First-principles data

## silicon, pair made of a substitutional platinum dopant and a substitutional antimony dopant, total spin moment of 1 μB in the 0 charge state and 0 μB in the -1 charge state
r2SCAN results
remark: the spin is unsure; such values missed their lab check
relaxation energy (charge 0, from the geometry of charge -1): 0.15 eV
Huang Rhys factor (charge 0, from the geometry of charge -1): 11
effective phonon energy (charge 0, along the 0/-1 configuration coordinate): 13 meV
relaxation energy (charge -1, from the geometry of charge 0): 0.14 eV
Huang Rhys factor (charge -1, from the geometry of charge 0): 9.6
effective phonon energy (charge -1, along the 0/-1 configuration coordinate): 14 meV

## a-InGaZnO (In:Ga:Zn = 10:1:1), In atom (bonded to 5 O; to 6 O without the defect; 2.53 Å from the defect) at an O vacancy (charge +2; the missing O was bonded to 4 In; nearest metals In at 2.3 Å, In at 2.5 Å, In at 2.5 Å, In at 3.1 Å and In at 3.6 Å)
r2SCAN results
remark: not checked against measurements; a learned potential made the glass; without the cell's charged background, about 0.2 eV higher per unit of positive charge; with the core hole its sign may differ
initial-state In 1s binding-energy shift (relative to its element's mean in the defect-free film): 0.40 eV
initial-state In 1s binding-energy shift (relative to the same atom without the defect): 0.01 eV

## amorphous Ga2O3, O atom (neighbours Ga at 1.86 Å (which has 4 O), Ga at 1.87 Å (4 O), Ga at 1.92 Å (4 O); 2.36 Å from the defect) at an O vacancy (charge 0; the missing O was bonded to 3 Ga; nearest metals Ga at 1.6 Å, Ga at 1.8 Å, Ga at 2.1 Å, Ga at 3.1 Å and Ga at 3.3 Å), 1 eV broadening, energy scale calibrated to ZnO's measured peak
r2SCAN with a full core hole results
remark: not checked against measurements; a learned potential made the glass
peak cross-section of the O K-edge absorption (1st of 4 peaks): 1.06 Mb
peak cross-section of the O K-edge absorption (2nd of 4 peaks): 1.01 Mb
peak cross-section of the O K-edge absorption (3rd of 4 peaks): 0.71 Mb
peak cross-section of the O K-edge absorption (4th of 4 peaks): 0.53 Mb

## non-crystalline SiO<sub>2</sub> with F, in reconstructed form, one impact of a neutral 5 eV O atom, perpendicular incidence, target point 0.1 Å from the highest Si, line 0.89 Å from F lying 0.8 Å above the top and 0.10 Å from Si lying 0.4 Å below the top, substrate at 0 K, depth zero at the host's highest atom and negative above it
r2SCAN molecular dynamics results
remark: one trajectory, not a mean; a learned potential made the glass
depth of the projectile (at 1.2 fs): -3.55 Å
depth of the projectile (at 9.3 fs): -2.92 Å
depth of the projectile (at 17.7 fs): -2.30 Å
depth of the projectile (at 21.9 fs): -2.04 Å
depth of the projectile (at 30.7 fs): -1.64 Å
depth of the projectile (at 45 fs): -1.15 Å

## ZnO (P63mc) with As on 6.25% of the Zn sites (2.6×10²¹ cm⁻³), periodic array of neutral dopants, at the undoped r2SCAN lattice, site symmetry m
r2SCAN results
remark: not checked against measurements
change from spin-orbit coupling in the Fermi level's depth in the band (undoped host with as many electrons in rigid bands): 0.000 eV

## a layer of atomic H on the W(110) surface, 10.5 H atoms/nm²
rev-vdW-DF2 results
remark: this method missed its lab check on pure metals
mean adsorption energy per H atom (H taken from gaseous ½ H2, negative if exothermic): -0.72 eV

## loss of N(CH<sub>3</sub>)<sub>2</sub> from cyclopentadienyl Al(N(CH<sub>3</sub>)<sub>2</sub>)2(Cp)* to give Al(N(CH<sub>3</sub>)<sub>2</sub>)(Cp)* and N(CH<sub>3</sub>)<sub>2</sub>* on the Al termination of NiAl(100)
optB88-vdW//rev-vdW-DF2 results
remark: the same calculation in rev-vdW-DF2 missed its lab check; an adsorbate's ring lies on the surface, and has nearly left its metal
activation barrier from the adsorbed reactant: 0.86 eV

## Sr-for-Al substitution in the Mo(110)/a-Al<sub>2</sub>O<sub>3</sub>/Mo(110) stack (excess O: 6.2 nm⁻²), interface 1, 2.4 Å from the electrode's outermost plane, site with 5 O neighbours, 8.9×10¹³ per cm²
LAK results
remark: one site in one model; only its sign was checked against measurements
shift of the electron barrier (positive if the effective work function rises): 0.33 eV

## orthorhombic nickel monosilicide (space group No. 62), niobium interstitial
RPBE on r2SCAN geometries results
remark: not checked against measurements; it pushes an atom of Ni off its site
solution energy (against bulk Nb): 2.18 eV

## SiO2 on Si0.75Ge0.25(110) strained to Si, Si dangling bond (backed by three Si, a centre of the Pb family) near the interface, 0.7 Å into the Si0.75Ge0.25 from interface 2, total charge 0, reaction: Si-H → H in one of that atom's back bonds
r2SCAN results
remark: one path at one site in one model; the end is hardly a minimum; only H's modes are counted, with one too many at the saddle; the same calculation in HSE06 missed its lab check
zero-point correction to the forward barrier (with hydrogen): -0.018 eV
zero-point correction to the forward barrier (with deuterium): -0.013 eV
zero-point correction to the reverse barrier (with hydrogen): 0.002 eV
zero-point correction to the reverse barrier (with deuterium): 0.001 eV
zero-point correction to the reaction energy (with hydrogen): -0.020 eV
zero-point correction to the reaction energy (with deuterium): -0.014 eV

## gas-phase dissociative electron attachment e⁻ + BCl2(hmds) → BCl(hmds)⁻ (rearranged) + Cl, hmds: bis(trimethylsilyl)amido
ωB97M-V//ωB97X-D3(BJ) results
remark: not checked against measurements
thermochemical threshold energy at 0 K: 2.80 eV

## isolated Ag adatom on strained Cu(100) (in-plane ε<sub>xx</sub> = ε<sub>yy</sub> = −1.5%)
transition-state theory on r2SCAN+rVV10 results
remark: not checked against measurements
rate per path of hopping in the easiest direction (25 °C): 310000 s⁻¹
rate per path of hopping in the easiest direction (100 °C): 7.4e+06 s⁻¹
rate per path of hopping in the easiest direction (250 °C): 2.8e+08 s⁻¹
rate per path of hopping in the easiest direction (400 °C): 2.1e+09 s⁻¹

## clean β2(2×4)-reconstructed InAs(001), reaction Si2H6(g) → SiH3* + SiH3* (dissociative adsorption) at the two atoms of one dimer (bare As and bare As), at a top dimer, A<sub>cell</sub> = 2.96 nm²
r2SCAN+rVV10 results
zero-point correction to the activation barrier (from the adsorbed state): -0.03 eV
zero-point correction to the transition-state energy (relative to the separated reactants): -0.01 eV
zero-point correction to the adsorption energy before reaction: 0.02 eV
zero-point correction to the reaction energy (from the separated reactants to the product): 0.03 eV

## cubic nickel disilicide (space group No. 225), silver-for-nickel substitution
RPBE on r2SCAN geometries results
remark: not checked against measurements
solution energy (against bulk Ag and bulk Ni): 3.37 eV

## ferroelectric orthorhombic hafnium oxide, pair made of a lanthanum-for-hafnium substitution and a tantalum-for-hafnium substitution, lowest-energy structure taken separately for each charge
r2SCAN results
remark: the supercell may bias an open shell's anisotropy; not checked against measurements
slope of the formation energy with tensile biaxial strain in the (001) plane (charge -3, Fermi level at the valence band top): -211 meV/%
slope of the formation energy with tensile strain under uniaxial stress along [100] (charge -3, Fermi level at the valence band top): -30 meV/%

## Pca2_1 Hf<sub>0.5</sub>Zr<sub>0.5</sub>O<sub>2</sub>(111) ferroelectric capacitor with Ir(111) electrodes under short-circuit boundary conditions, 6 cation planes thick, ordered alloy, fcc Ir strained to fit the film, abrupt single-domain model, polarization counted from cubic fluorite, with 1/2 H added for each outermost cation at its top interface, polarized away from the top interface
LDA on r2SCAN+rVV10 geometries results
remark: the same calculation in HSE06 missed its lab check
electron barrier (interface that the polarization points away from): 1.81 eV
electron barrier (interface that the polarization points toward): 1.91 eV
hole barrier (interface that the polarization points away from): 2.14 eV
hole barrier (interface that the polarization points toward): 2.05 eV